vanadium diselenide, 2D form, +0.5% biaxial strain in its plane
functional: DFT-r2SCAN
remark: not the ground state; doubtful
density of states within about 0.2 eV of the Fermi energy: 0.433 states/eV per atom
spin polarisation near the Fermi level: 82.04 %
highest spin moment of any atom: 1.350 μ_B
strain energy per atom: 0.420 meV per atom
average in-plane stress (tensile positive): 0.452 N/m

ScGe2TaS6 in Fm-3m
functional: PET-OMat-S (machine-learned potential)
atomic volume: 22.9 Å³ per atom